Calculated properties

crystal  case  theory  remark  IR intensity per cell with the field normal to the surface [km/mol]
hydroxylated α-cristobalite SiO2(101) (single silanols, 4.9 OH/nm²)  band of the skeletal bend at O bonded to C and Hf (mixed with the skeletal bend at Hf bonded to two Cl and four O; one mode per cell) at the reacting site after the step O-HfCl3* + HCOOH → O-HfCl2(O2CH)* + HCl (earlier: HfCl4 binds at O-H and loses Cl as HCl), supercell cross-section 1.6 nm²  PBEsol  not checked against measurements; another conformer than in r2SCAN+rVV10; the product may have lower forms  1.0